Computed values

* Li6Cl4IBr [Cmmm, No. 65]: DFT (PBEsol) (remark: doubtful: the cell and its end members may not have kept one structure) formation energy referenced to the I4/mmm phases of Li3Cl2Br and Li3Cl2I 5.480 meV atom⁻¹